Calculated properties

We ran r²SCAN on MgCdSi2As4 in I-4 and found that its rms displacement along one axis (Cd, 0 K) is 4.5 pm and its rms displacement along one axis (Cd, 300 K) is 12.0 pm.
We ran r²SCAN on BiRuS in P21/c and found that its rms displacement along one axis (S, 0 K) is 4.4 pm, its rms displacement along one axis (S, 300 K) is 6.6 pm, its rms displacement along one axis (Ru, 0 K) is 3.1 pm, its rms displacement along one axis (Ru, 300 K) is 5.6 pm, its rms displacement along one axis (Bi, 0 K) is 2.9 pm and its rms displacement along one axis (Bi, 300 K) is 6.4 pm.
When chalcopyrite AlGaAs2 in I-42d, No. 122 is calculated with r²SCAN, the rms displacement along one axis (Al, 0 K) is 5.1 pm, the rms displacement along one axis (Al, 300 K) is 8.9 pm, the rms displacement along one axis (Ga, 0 K) is 4.3 pm, the rms displacement along one axis (Ga, 300 K) is 9.1 pm, the rms displacement along one axis (As, 0 K) is 4.0 pm and the rms displacement along one axis (As, 300 K) is 8.3 pm.
When CuInTeS in Cc is calculated with r²SCAN, the rms displacement along one axis (Te, 0 K) is 3.9 pm and the rms displacement along one axis (Te, 300 K) is 10.5 pm.
We ran r²SCAN on HgCu2SiS4 in Pmn2_1, No. 31 and found that its rms displacement along one axis (Si, 0 K) is 4.8 pm, its rms displacement along one axis (Si, 300 K) is 8.5 pm, its rms displacement along one axis (S, 0 K) is 5.0 pm, its rms displacement along one axis (S, 300 K) is 9.6 pm, its rms displacement along one axis (Cu, 0 K) is 5.4 pm and its rms displacement along one axis (Cu, 300 K) is 12.6 pm.
We ran r²SCAN on wurtz-stannite CdAg2GeS4 and found that its rms displacement along one axis (Cd, 0 K) is 4.9 pm and its rms displacement along one axis (Cd, 300 K) is 14.4 pm.
We ran r²SCAN on InPSe3S in P1, No. 1 and found that its rms displacement along one axis (In, 0 K) is 4.3 pm and its rms displacement along one axis (In, 300 K) is 12.2 pm.
When SrCu2O2 in I41/amd is calculated with r²SCAN, the rms displacement along one axis (O, 0 K) is 6.4 pm, the rms displacement along one axis (O, 300 K) is 11.4 pm, the rms displacement along one axis (Cu, 0 K) is 5.0 pm, the rms displacement along one axis (Cu, 300 K) is 11.6 pm, the rms displacement along one axis (Sr, 0 K) is 4.3 pm and the rms displacement along one axis (Sr, 300 K) is 9.6 pm.
When melilite-type MgSr2Ge2O7 is calculated with r²SCAN, the rms displacement along one axis (O, 0 K) is 6.3 pm, the rms displacement along one axis (O, 300 K) is 12.0 pm, the rms displacement along one axis (Mg, 0 K) is 5.1 pm, the rms displacement along one axis (Mg, 300 K) is 9.1 pm, the rms displacement along one axis (Ge, 0 K) is 3.8 pm and the rms displacement along one axis (Ge, 300 K) is 8.2 pm.
When tetragonal YOF in P4/nmm is calculated with r²SCAN, the rms displacement along one axis (O, 0 K) is 5.2 pm, the rms displacement along one axis (O, 300 K) is 7.3 pm, the rms displacement along one axis (F, 0 K) is 6.4 pm, the rms displacement along one axis (F, 300 K) is 10.3 pm, the rms displacement along one axis (Y, 0 K) is 3.4 pm and the rms displacement along one axis (Y, 300 K) is 6.4 pm.
When SnCa2O4 in Pbam, No. 55 is calculated with r²SCAN, the rms displacement along one axis (O, 0 K) is 5.4 pm, the rms displacement along one axis (O, 300 K) is 7.5 pm, the rms displacement along one axis (Ca, 0 K) is 4.5 pm, the rms displacement along one axis (Ca, 300 K) is 7.4 pm, the rms displacement along one axis (Sn, 0 K) is 3.0 pm and the rms displacement along one axis (Sn, 300 K) is 5.9 pm.
We ran r²SCAN on Ag2In2TeSe3 in C2 and found that its rms displacement along one axis (Te, 0 K) is 4.4 pm and its rms displacement along one axis (Te, 300 K) is 14.3 pm.
When Ti4Sr3BaO12 in I4mm, No. 107 is calculated with r²SCAN, the rms displacement along one axis (O, 0 K) is 5.9 pm, the rms displacement along one axis (O, 300 K) is 8.8 pm, the rms displacement along one axis (Ti, 0 K) is 3.9 pm, the rms displacement along one axis (Ti, 300 K) is 6.6 pm, the rms displacement along one axis (Sr, 0 K) is 4.2 pm and the rms displacement along one axis (Sr, 300 K) is 8.9 pm.
When cinnabar (HgS) in P3_221, No. 154 is calculated with r²SCAN, the rms displacement along one axis (S, 0 K) is 5.5 pm, the rms displacement along one axis (S, 300 K) is 12.4 pm, the rms displacement along one axis (Hg, 0 K) is 4.2 pm and the rms displacement along one axis (Hg, 300 K) is 14.0 pm.
We ran r²SCAN on nowackiite (Zn3Cu6As4S12) and found that its rms displacement along one axis (As, 0 K) is 4.4 pm and its rms displacement along one axis (As, 300 K) is 9.9 pm.
We ran r²SCAN on orthorhombic K3SbS4 and found that its rms displacement along one axis (S, 0 K) is 6.2 pm, its rms displacement along one axis (S, 300 K) is 15.0 pm, its rms displacement along one axis (K, 0 K) is 7.0 pm, its rms displacement along one axis (K, 300 K) is 18.6 pm, its rms displacement along one axis (Sb, 0 K) is 4.1 pm and its rms displacement along one axis (Sb, 300 K) is 12.7 pm.
When Ca4Al6O13 in I-43m is calculated with r²SCAN, the rms displacement along one axis (O, 0 K) is 6.0 pm, the rms displacement along one axis (O, 300 K) is 9.9 pm, the rms displacement along one axis (Al, 0 K) is 4.5 pm, the rms displacement along one axis (Al, 300 K) is 7.7 pm, the rms displacement along one axis (Ca, 0 K) is 4.9 pm and the rms displacement along one axis (Ca, 300 K) is 9.0 pm.
We ran r²SCAN on RbNa2SmI6 in R3 and found that its rms displacement along one axis (Sm, 0 K) is 4.4 pm and its rms displacement along one axis (Sm, 300 K) is 16.7 pm.
When chalcopyrite Ga2AsP in I-42d, No. 122 is calculated with r²SCAN, the rms displacement along one axis (P, 0 K) is 4.7 pm, the rms displacement along one axis (P, 300 K) is 8.0 pm, the rms displacement along one axis (Ga, 0 K) is 4.2 pm, the rms displacement along one axis (Ga, 300 K) is 8.6 pm, the rms displacement along one axis (As, 0 K) is 3.9 pm and the rms displacement along one axis (As, 300 K) is 8.0 pm.
We ran r²SCAN on Zn3MgSe4 in P-43m, No. 215 and found that its rms displacement along one axis (Mg, 0 K) is 5.9 pm, its rms displacement along one axis (Mg, 300 K) is 11.3 pm, its rms displacement along one axis (Zn, 0 K) is 4.9 pm, its rms displacement along one axis (Zn, 300 K) is 11.4 pm, its rms displacement along one axis (Se, 0 K) is 4.3 pm and its rms displacement along one axis (Se, 300 K) is 9.9 pm.
We ran r²SCAN on In2Ag2Te3S in C2, No. 5 and found that its rms displacement along one axis (S, 0 K) is 5.5 pm, its rms displacement along one axis (S, 300 K) is 13.4 pm, its rms displacement along one axis (Ag, 0 K) is 5.6 pm, its rms displacement along one axis (Ag, 300 K) is 18.8 pm, its rms displacement along one axis (In, 0 K) is 4.4 pm and its rms displacement along one axis (In, 300 K) is 13.4 pm.
When Sc2GeTe4 in C2/m is calculated with r²SCAN, the rms displacement along one axis (Sc, 0 K) is 5.1 pm, the rms displacement along one axis (Sc, 300 K) is 11.1 pm, the rms displacement along one axis (Ge, 0 K) is 5.6 pm, the rms displacement along one axis (Ge, 300 K) is 14.4 pm, the rms displacement along one axis (Te, 0 K) is 4.0 pm and the rms displacement along one axis (Te, 300 K) is 10.2 pm.
When rock-salt MgS in Fm-3m is calculated with r²SCAN, the rms displacement along one axis (Mg, 0 K) is 5.9 pm, the rms displacement along one axis (Mg, 300 K) is 9.7 pm, the rms displacement along one axis (S, 0 K) is 5.1 pm and the rms displacement along one axis (S, 300 K) is 8.4 pm.
We ran r²SCAN on CdHg2MgS4 in I-42m, No. 121 and found that its rms displacement along one axis (Hg, 0 K) is 4.8 pm and its rms displacement along one axis (Hg, 300 K) is 17.7 pm.
We ran r²SCAN on cubic Hf3N4 in I-43d and found that its rms displacement along one axis (N, 0 K) is 5.0 pm, its rms displacement along one axis (N, 300 K) is 6.1 pm, its rms displacement along one axis (Hf, 0 K) is 2.7 pm and its rms displacement along one axis (Hf, 300 K) is 5.6 pm.
When GaNbO4 in P2/c is calculated with r²SCAN, the rms displacement along one axis (O, 0 K) is 5.3 pm, the rms displacement along one axis (O, 300 K) is 7.1 pm, the rms displacement along one axis (Ga, 0 K) is 3.6 pm, the rms displacement along one axis (Ga, 300 K) is 6.4 pm, the rms displacement along one axis (Nb, 0 K) is 3.2 pm and the rms displacement along one axis (Nb, 300 K) is 6.0 pm.
When rocksalt SrO is calculated with r²SCAN, the rms displacement along one axis (O, 0 K) is 6.1 pm, the rms displacement along one axis (O, 300 K) is 8.7 pm, the rms displacement along one axis (Sr, 0 K) is 3.9 pm and the rms displacement along one axis (Sr, 300 K) is 7.7 pm.
We ran r²SCAN on Sc3YO6 in P2_1/m, No. 11 and found that its rms displacement along one axis (O, 0 K) is 5.3 pm, its rms displacement along one axis (O, 300 K) is 7.0 pm, its rms displacement along one axis (Sc, 0 K) is 4.0 pm, its rms displacement along one axis (Sc, 300 K) is 6.3 pm, its rms displacement along one axis (Y, 0 K) is 3.4 pm and its rms displacement along one axis (Y, 300 K) is 6.1 pm.
We ran r²SCAN on half-Heusler BiNiY and found that its rms displacement along one axis (Ni, 0 K) is 4.5 pm, its rms displacement along one axis (Ni, 300 K) is 8.6 pm, its rms displacement along one axis (Y, 0 K) is 3.7 pm, its rms displacement along one axis (Y, 300 K) is 7.6 pm, its rms displacement along one axis (Bi, 0 K) is 3.0 pm and its rms displacement along one axis (Bi, 300 K) is 7.2 pm.
When ferroelectric LiTaO3 in R3c is calculated with r²SCAN, the rms displacement along one axis (Li, 0 K) is 8.8 pm, the rms displacement along one axis (Li, 300 K) is 11.7 pm, the rms displacement along one axis (O, 0 K) is 5.4 pm, the rms displacement along one axis (O, 300 K) is 7.5 pm, the rms displacement along one axis (Ta, 0 K) is 2.7 pm and the rms displacement along one axis (Ta, 300 K) is 5.4 pm.
When Mg2GaO2(BO3) in Pbam is calculated with r²SCAN, the rms displacement along one axis (Ga, 0 K) is 3.6 pm and the rms displacement along one axis (Ga, 300 K) is 6.1 pm.
When Al2Te2IBr in Cm, No. 8 is calculated with r²SCAN, the rms displacement along one axis (Al, 0 K) is 5.7 pm, the rms displacement along one axis (Al, 300 K) is 15.1 pm, the rms displacement along one axis (Br, 0 K) is 6.2 pm, the rms displacement along one axis (Br, 300 K) is 20.7 pm, the rms displacement along one axis (Te, 0 K) is 4.5 pm and the rms displacement along one axis (Te, 300 K) is 15.3 pm.